- hydrogenated amorphous Si network (H<sub>12</sub>Si<sub>108</sub>) in which 10% of the atoms are H, reaction Si-Si + H2 → Si-H + H-Si of one molecule with one Si-Si bond, at one 2.43 Å bond picked for a low product, with the attacked Si bonded to 4 Si, and the leaving Si to 4 Si at angles of 62°, 91° and 119° to the bond: r²SCAN on r²SCAN+rVV10 geometries (remark: not checked against measurements; a learned potential made the glass; some cells of the glass have a lower form) energy of the pre-reaction complex relative to the gas-phase molecule and the bare glass 0.31 eV
- amorphous SiOCN with 11% H (modelled as Si40O40N18C10H14), reaction Si-C + H2 → Si-H + H-C of one molecule with one Si-C bond, at one 1.98 Å bond picked for a low transition state, with the attacked Si bonded to 2 O, 1 N and 1 C, and the leaving C to 2 H and 2 Si at angles of 97°, 109° and 140° to the bond: r²SCAN on r²SCAN+rVV10 geometries (remark: not checked against measurements; the glass is a bond-switching model) energy of the pre-reaction complex relative to the gas-phase molecule and the bare glass -0.02 eV